Computed values

Q: What does r2SCAN+U give for CuFeF₆ in P2/c, no. 13?
A: The largest atomic moment is 4.02 μB, the magnetisation is 0.00 T and the lead of parallel spins over the best other order is -181 meV per magnetic atom.

Task: estimate the PBE result for Cu2Be3S5 in I-4m2.
Answer: magnetic moment 0.0 μB/atom

Task: estimate the r2SCAN+D4 result for N2S3Br2 in P21.
Answer: formation energy 0.3 eV/atom

In the lab, K2S2O7 (C2/c) shows a density of 2.512 g/cm³ (298 K).
Task: estimate the r2SCAN result for K₂S₂O₇ in Imm2, no. 44.
Answer: density 2.35 g/cm³, energy above competing phases 61 meV/atom and cohesive energy 4.25 eV/atom

Q: What does PBEsol give for TiCu₂ in I4/mmm, no. 139 (remark: the magnetic order is undecided)?
A: The magnetic moment is 0.0 μB/atom.

Task: estimate the r2SCAN linear response, mean field result for KFePdF6 in Pnma.
Answer: mean-field Néel temperature by linear response 868 K

Q: What does PBE give for SrRu₂Si₂ in I4/mmm, no. 139 (no spin)?
A: The shear modulus is 63 GPa and the Young's modulus is 149 GPa.

Task: estimate the r2SCAN result for Na₂BaF₄ in Pnma, no. 62.
Answer: calculated band gap 7.2 eV